Calculated properties

Q: What does r²SCAN+rVV10 give for ZnMnGa4Se8 in C2?
A: The rms displacement along one axis at 298 K (Zn) is 0.115 Å, the rms displacement along one axis at 298 K (Mn) is 0.118 Å, the rms displacement along one axis at 298 K (Ga) is 0.105 Å and the rms displacement along one axis at 298 K (Se) is 0.104 Å.

Q: What does r²SCAN+rVV10 give for the cesium terbium cadmium telluride CsTbCdTe₃ in Cmcm, No. 63?
A: The rms displacement along one axis at 298 K (Cs) is 0.161 Å, the rms displacement along one axis at 298 K (Tb) is 0.116 Å, the rms displacement along one axis at 298 K (Cd) is 0.134 Å and the rms displacement along one axis at 298 K (Te) is 0.118 Å.

Q: What does r²SCAN give for the barium gold scandium oxide Ba₂AuScO₄ in P4/mmm, No. 123?
A: The rms displacement along one axis at 298 K (Ba) is 0.089 Å, the rms displacement along one axis at 298 K (Au) is 0.093 Å, the rms displacement along one axis at 298 K (Sc) is 0.074 Å and the rms displacement along one axis at 298 K (O) is 0.108 Å.

Task: estimate the r²SCAN result for BaCu4TiO(PO4)4 in P4212.
Answer: rms displacement along one axis at 298 K (Ba) 0.098 Å, rms displacement along one axis at 298 K (Cu) 0.088 Å, rms displacement along one axis at 298 K (Ti) 0.070 Å, rms displacement along one axis at 298 K (P) 0.072 Å and rms displacement along one axis at 298 K (O) 0.096 Å

Q: What does r²SCAN give for the gadolinium manganese gallium sulfide Gd₃MnGaS₇ in P6₃, No. 173?
A: The rms displacement along one axis at 298 K (Gd) is 0.092 Å, the rms displacement along one axis at 298 K (Mn) is 0.098 Å, the rms displacement along one axis at 298 K (Ga) is 0.089 Å and the rms displacement along one axis at 298 K (S) is 0.090 Å.

Task: estimate the r²SCAN+rVV10 result for the cesium silver chloride Cs₂AgCl₃ in Pnma, No. 62.
Answer: rms displacement along one axis at 298 K (Cs) 0.165 Å, rms displacement along one axis at 298 K (Ag) 0.186 Å and rms displacement along one axis at 298 K (Cl) 0.170 Å

Task: estimate the r²SCAN result for K2(OH)Br in P21/m.
Answer: rms displacement along one axis at 298 K (K) 0.157 Å, rms displacement along one axis at 298 K (O) 0.154 Å, rms displacement along one axis at 298 K (H) 0.216 Å and rms displacement along one axis at 298 K (Br) 0.160 Å

Q: What does r²SCAN give for pyrochlore Y₂Pt₂O₇?
A: The rms displacement along one axis at 298 K (Y) is 0.065 Å, the rms displacement along one axis at 298 K (Pt) is 0.046 Å and the rms displacement along one axis at 298 K (O) is 0.067 Å.

Q: What does r²SCAN give for the strontium magnesium ruthenium oxide Sr₁₀MgRu₄O₂₀ in I4/m, No. 87?
A: The rms displacement along one axis at 298 K (Sr) is 0.080 Å, the rms displacement along one axis at 298 K (Mg) is 0.068 Å, the rms displacement along one axis at 298 K (Ru) is 0.054 Å and the rms displacement along one axis at 298 K (O) is 0.091 Å.

Q: What does r²SCAN give for the strontium yttrium platinum oxide Sr₂YPtO₆ in P2₁/c, No. 14?
A: The rms displacement along one axis at 298 K (Sr) is 0.091 Å, the rms displacement along one axis at 298 K (Y) is 0.063 Å, the rms displacement along one axis at 298 K (Pt) is 0.052 Å and the rms displacement along one axis at 298 K (O) is 0.092 Å.

Task: estimate the r²SCAN result for HoVO4 in I41/a.
Answer: rms displacement along one axis at 298 K (Ho) 0.065 Å, rms displacement along one axis at 298 K (V) 0.062 Å and rms displacement along one axis at 298 K (O) 0.081 Å

Task: estimate the r²SCAN+rVV10 result for gamma′-gallium selenide.
Answer: rms displacement along one axis at 298 K (Ga) 0.108 Å and rms displacement along one axis at 298 K (Se) 0.105 Å

Q: What does r²SCAN give for K₂Mg(H₂P₂O₇)₂·2H₂O in P1̄, No. 2?
A: The rms displacement along one axis at 298 K (K) is 0.170 Å, the rms displacement along one axis at 298 K (Mg) is 0.111 Å, the rms displacement along one axis at 298 K (H) is 0.173 Å, the rms displacement along one axis at 298 K (P) is 0.109 Å and the rms displacement along one axis at 298 K (O) is 0.138 Å.

Q: What does r²SCAN give for CuInAl4S8 in R3m?
A: The rms displacement along one axis at 298 K (Cu) is 0.106 Å, the rms displacement along one axis at 298 K (In) is 0.090 Å, the rms displacement along one axis at 298 K (Al) is 0.088 Å and the rms displacement along one axis at 298 K (S) is 0.081 Å.

Q: What does r²SCAN+U give for pyrochlore Er₂Mn₂O₇?
A: The rms displacement along one axis at 298 K (Er) is 0.073 Å, the rms displacement along one axis at 298 K (Mn) is 0.050 Å and the rms displacement along one axis at 298 K (O) is 0.067 Å.

Task: estimate the r²SCAN result for NaFeAs (sodium iron arsenide) in P4/nmm, No. 129.
Answer: rms displacement along one axis at 298 K (Na) 0.123 Å, rms displacement along one axis at 298 K (Fe) 0.092 Å and rms displacement along one axis at 298 K (As) 0.091 Å

Q: What does r²SCAN give for CdZnSi₂P₄ in I4̄, No. 82?
A: The rms displacement along one axis at 298 K (Cd) is 0.101 Å, the rms displacement along one axis at 298 K (Zn) is 0.098 Å, the rms displacement along one axis at 298 K (Si) is 0.078 Å and the rms displacement along one axis at 298 K (P) is 0.081 Å.

Task: estimate the r²SCAN+rVV10 result for the potassium indium telluride KInTe₂ in I4/mcm, No. 140.
Answer: rms displacement along one axis at 298 K (K) 0.163 Å, rms displacement along one axis at 298 K (In) 0.133 Å and rms displacement along one axis at 298 K (Te) 0.131 Å

Q: What does r²SCAN give for Ca₃SbBO₃ in P6₃/mmc, No. 194?
A: The rms displacement along one axis at 298 K (Ca) is 0.090 Å, the rms displacement along one axis at 298 K (Sb) is 0.087 Å, the rms displacement along one axis at 298 K (B) is 0.077 Å and the rms displacement along one axis at 298 K (O) is 0.098 Å.

Q: What does r²SCAN give for orthorhombic-I zirconia in Pbca, No. 61?
A: The rms displacement along one axis at 298 K (Zr) is 0.054 Å and the rms displacement along one axis at 298 K (O) is 0.069 Å.

Task: estimate the r²SCAN result for L-Mg₂NF.
Answer: rms displacement along one axis at 298 K (Mg) 0.073 Å, rms displacement along one axis at 298 K (N) 0.067 Å and rms displacement along one axis at 298 K (F) 0.111 Å

Task: estimate the r²SCAN+rVV10 result for Ba₂HBr₂F in P4̄m2, No. 115.
Answer: rms displacement along one axis at 298 K (Ba) 0.101 Å, rms displacement along one axis at 298 K (H) 0.164 Å, rms displacement along one axis at 298 K (Br) 0.119 Å and rms displacement along one axis at 298 K (F) 0.116 Å

Task: estimate the r²SCAN result for the magnesium platinum oxide MgPtO₃ in R3c, No. 161.
Answer: rms displacement along one axis at 298 K (Mg) 0.067 Å, rms displacement along one axis at 298 K (Pt) 0.047 Å and rms displacement along one axis at 298 K (O) 0.066 Å

Q: What does r²SCAN give for the barium calcium silver phosphide BaCaAg₂P₂ in P3̄m1, No. 164?
A: The rms displacement along one axis at 298 K (Ba) is 0.098 Å, the rms displacement along one axis at 298 K (Ca) is 0.106 Å, the rms displacement along one axis at 298 K (Ag) is 0.109 Å and the rms displacement along one axis at 298 K (P) is 0.102 Å.